Computed values

With r²SCAN, we obtain for triclinic NiSn3V16O48 [P1] a cell volume per atom of 14.3 Å^3/atom.
Calculations on trigonal Y3Nb6C8 [P-31m] with r²SCAN yield a cell volume per atom of 13.3 Å^3/atom.
Calculations on tetragonal Pd4Au3Bi [I4/mmm] with r²SCAN+rVV10 yield a cell volume per atom of 16.8 Å^3/atom.
With r²SCAN, we obtain for orthorhombic Cu3AsTe4 [Pmn21] a cell volume per atom of 26.4 Å^3/atom.
Calculations on hexagonal SrCuSi [P63/mmc] with r²SCAN yield a cell volume per atom of 22.6 Å^3/atom.
With r²SCAN, we obtain for cubic Co2TiSi [Fm-3m] a cell volume per atom of 11.7 Å^3/atom.
With r²SCAN+U+rVV10, we obtain for rhombohedral TiRuO3 [R-3] a cell volume per atom of 10.3 Å^3/atom.
Calculations on tetragonal CuNi4Co4Ga3O16 [P-4m2] with r²SCAN yield a cell volume per atom of 9.6 Å^3/atom.